Calculated properties

the reaction CH3N(CH2)CHCHNCH3* → CH3N(CH)CHCHNCH3* + H* on Co/Si-terminated CoSi(100) by rev-vdW-DF2 (remark: this method missed its lab check) -> barrier height from the adsorbed reactant to the transition state 0.60 eV
loss of one N atom from adsorbed MoN(CO) to the Mo(110) surface, leaving Mo(CO)* and N* by RPBE//rev-vdW-DF2 -> barrier height from the adsorbed reactant to the transition state 0.70 eV
loss of one H atom from adsorbed CH3CH2CH2CH3 to the Ru(0001) surface, leaving CH3CH2CH2CH2* and H* by rev-vdW-DF2 (remark: this method missed its lab check) -> barrier height from the adsorbed reactant to the transition state 0.64 eV, transition-state energy referenced to the vapour-phase reactant 0.11 eV
the reaction SiH3* → SiH2* + H* on Si-terminated IrSi(011) (axes b < a < c) by r2SCAN+rVV10//rev-vdW-DF2 (remark: the same calculation in rev-vdW-DF2 missed its lab check; the saddle is mainly another motion than the bond's breaking; further bonds break past the saddle) -> barrier height from the adsorbed reactant to the transition state 0.54 eV
reaction Ni(CO)3* → Ni(CO)2* + CO* on Al/Ni-terminated NiAl(110) precovered with 5.3 Al(CH3) per nm², surface cell area 0.94 nm² by optB88-vdW//rev-vdW-DF2 (remark: the same calculation in rev-vdW-DF2 missed its lab check on clean surfaces' barriers; the barrier may be too low, as DFT didn't follow the whole path) -> barrier height from the adsorbed reactant to the transition state 0.31 eV, Ea of the reverse step, with the products adsorbed apart as the reference 1.08 eV, TS energy shift, covered minus clean surface, gas-referenced 0.16 eV
NH2* → NH* + H* step on an Ir(111) surface pre-dosed with 5.8 NH per nm², surface cell area 1.03 nm² by optB88-vdW//rev-vdW-DF2 (remark: the same calculation in rev-vdW-DF2 missed its lab check on clean surfaces' barriers) -> barrier height from the adsorbed reactant to the transition state 1.26 eV, Ea of the reverse step, with the products adsorbed apart as the reference 1.22 eV, TS energy shift, covered minus clean surface, gas-referenced 0.84 eV
the reaction H2O* → OH* + H* on Cu(111) by RPBE//rev-vdW-DF2 -> barrier height from the adsorbed reactant to the transition state 1.45 eV, transition-state energy referenced to the vapour-phase reactant 1.49 eV
loss of a C atom from CNH* to the Al/Sc-terminated Al3Sc(111) surface, leaving NH* + C* by r2SCAN+rVV10//rev-vdW-DF2 (remark: the same calculation in rev-vdW-DF2 missed its lab check) -> barrier height from the adsorbed reactant to the transition state 0.35 eV